Calculated properties

formula, space group, case, functional, remark, result
HZO, Pc, "(V_O–Mg_Hf) defect complex, on the O site with 2 Hf + 2 Zr neighbours at a mean 2.19 Å, net spin 1 μB at charge -1 and 0 μB at charge -2, in a metastable form at charge -1", DD-r2SCAN, such values missed their lab check, "Eem^vert (e⁻ capture, initial q = -1) 0.66 eV; vertical optical transition energy for electron ionization at q = -2 2.52 eV"
Al(CH₃)F on the (100) surface of rhodium, -, -, rev-vdW-DF2, -, "net Bader charge of the adsorbate 0.86 e; adsorbate-induced work function change, one adsorbate per 1.16 nm² 0.17 eV; wavenumber of the stiffest harmonic adsorbate mode 2918 1/cm"
monoclinic ZrO2, P21/c, "Ca on Zr's site next to Ta on Zr's site, charge 0, spin 1/2, about C1 symmetry, nucleus: O with 3 Zr at 2.04 to 2.18 Å, 2.8 Å from the atom with the most spin", r2SCAN on HSE06 geometries, this charge is never the stable one, nuclear quadrupole coupling constant of ¹⁷O -1.21 MHz; net unpaired spin inside the atomic Voronoi polyhedron 0.056 electrons
pristine (110) face of RuAl, -, "ordered monolayer of the phosphonic acid C11H23O3P (R-PO(OH)2 → RPO3H* + ½ H2, R = undec-10-enyl), 3.99 molecules per nm², 1 per cell", BEEF-vdW on rev-vdW-DF2 geometries, this kind of calculation missed its lab check; r2SCAN+rVV10's magnetism here may be an artefact; such changes were mostly too negative, ΔΦ -0.72 eV
HI* → H* + I* on Si-terminated Mo₃Si(110) with 6.7 I/nm² preadsorbed, -, 1.35 nm² cell, harmonic transition-state theory on rev-vdW-DF2, this method missed its lab check on clean surfaces' barriers; any barrier to entering the layer is left out, "log10(reaction probability per collision from the gas) at 300 °C, site blocking by the layer ignored -3.5"
gaseous TiCl3(NSi2H6), -, name: trichloro(disilylamido)titanium, G0W0@ωB97X-D3(BJ)//ωB97X-D3(BJ), not checked against measurements, "EB of occupied level 19 (numbered from the HOMO, degenerate levels grouped) 25.8 eV"
solid W(C11H19N2)2(NtBu)Cl2 (C11H19N2 has SMILES CC(C)(C)c1cc(C(C)(C)C)[n-]n1), -, "molecular crystal, space group P21/c, 4 formula units per primitive cell, hypothetical packing copied from the Mo analogue, an ordered model of a disordered crystal", rev-vdW-DF2, this method missed its lab check on differences between like compounds; this functional's sublimation energies depend on the pseudopotentials, "ΔE_sub (static, no vibrations) 166.6 kJ/mol; Δ_subH at 298 K (approximated by static Δ_subE − 2RT) 161.7 kJ/mol; crystal dissociation energy into unrelaxed monomers 176.4 kJ/mol; molecular relaxation energy (gas-phase minimum minus isolated molecule at its crystal geometry) -9.8 kJ/mol"
oxygen vacancy with an added nitrogen atom near the interface of amorphous Al₂O₃ deposited on β-Ga₂O₃(2̄01), -, 0.7 Å into the amorphous Al2O3 from interface 2, HISS, one site in one model; a lower structure may be missing; includes a wider rearrangement of the stack; an unsure charge correction; not checked against measurements, binding energy (positive if bound) relative to a free N atom (Fermi level at the VBM of β-Ga2O3) 9.08 eV; binding energy (positive if bound) relative to a free N atom (Fermi level at mid-gap of β-Ga2O3) 1.48 eV
bare m-HfO₂(1̄11) surface, -, "N atom (bonded to 3 Si, and to Hf of the surface) of intact adsorbed trisilylamine, coverage 0.76 per nm²", HSE06 ΔSCF on r2SCAN+rVV10 geometries, "not checked against measurements; at best metastable, as a reacted form is lower", N 1s core-level shift with respect to N bound to 3 Si atoms in gaseous SiH₃(NSi₂H₆) -0.57 eV
reactant complex of the gas-phase protolysis Mo(N(CH3)2)4 + CH3CH(CH3)OH → Mo(CH3CH(CH3)O)(N(CH3)2)3 + HN(CH3)2, -, singlet, ωB97X-D3(BJ), -, Mo–N distance (bond broken in the reaction) 1.96 Å; Mo-N Mayer bond order (bond broken by the reaction) 0.79; H–O distance (bond broken in the reaction) 0.98 Å; H-O Mayer bond order (bond broken by the reaction) 0.91; separation of the molybdenum and oxygen atoms between which the reaction forms a bond 3.84 Å; Mayer bond order for the molybdenum–oxygen bond established in the course of the reaction 0.00
"N-covered InP(110) at a coverage of 1.4 N atoms/nm², starting from the clean surface", -, 1.47 nm² cell, r2SCAN+rVV10, "a rebuilt layer, which a real surface needn't reach; from a provisional projection; this coverage is unstable against its neighbours, or a lower structure was missed", "mean N-In ICOHP (added N bonded to 2 In and 1 P, with at least one of those over 0.6 Å above it) -3.87 eV; mean N-In bond order ICOBI (added N bonded to 2 In and 1 P, with at least one of those over 0.6 Å above it) 0.59; mean N-P ICOHP (added N bonded to 2 In and 1 P, with at least one of those over 0.6 Å above it) -10.44 eV; mean N-P bond order ICOBI (added N bonded to 2 In and 1 P, with at least one of those over 0.6 Å above it) 1.18"
bixbyite indium(III) oxide, -, "(F_O–C_O) defect complex, charge 0, spin 1/2, about C1 symmetry, nucleus: O with 4 In at 2.13 to 2.22 Å, 3.42 Å from the atom with the most spin", DD-PBE0 on HSE06 geometries, this charge is never the stable one, ¹⁷O Fermi contact term -10.5 MHz; anisotropic part b of the ¹⁷O hyperfine interaction (A∥ = a_iso + 2b) -5.00 MHz; nuclear quadrupole coupling constant of ¹⁷O 1.39 MHz; net unpaired spin inside the atomic Voronoi polyhedron 0.030 electrons